First-principles data

Formula, Symmetry, Method, Result
YRhAl, Pnma, DFT-r2SCAN, magnitude of CQ(Al) 4.68 MHz; max. NQR freq. (Al) 1.39 MHz
LaZr3, No. 123, DFT-r2SCAN, ε′(633 nm) -13; imaginary relative permittivity (2nk) at 633 nm 22
Sr3Pt7B2, No. 166, DFT-r2SCAN, number of 5d electrons per platinum atom in filled states 9.1; centroid of the occupied Pt 5d PDOS (EF = 0) -3.56 eV; number of 2p electrons per boron atom in filled states 2.6; centroid of the occupied B 2p PDOS (EF = 0) -5.25 eV
TiGeF6, No. 225, r²SCAN+U, G-modulus 18.8 GPa; Young's modulus 51.5 GPa; ν 0.37; density 2.83 g cm⁻³; bulk modulus of elasticity 66.2 GPa; universal anisotropic index 7.5
CsHgNpTe3, Cmcm, r²SCAN+rVV10, formation energy from the elements -1.1 eV atom⁻¹
Hf6NiSn2, No. 189, DFT-r2SCAN, bulk modulus B0 129 GPa
Hf2Ru6C, No. 225, DFT-r2SCAN, stiffness coefficient c11 385 GPa; stiffness coefficient c12 211 GPa; stiffness coefficient c44 158 GPa
TiSnGeO6, P-31c, DFT-r2SCAN, formation energy from the elements -2.3 eV atom⁻¹